DFT results

Si vacancy near the Si₃N₄/Si(001) interface, distance from interface 1 into the Si: 1.2 Å / HISS (remark: one site in one model; one charge is only metastable; the defect moves or rebonds away from this site; includes a wider rearrangement of the stack; the same calculation in HSE06 missed its lab check) / thermodynamic transition level ε(+2/+1) relative to the Si valence band maximum: -0.12 eV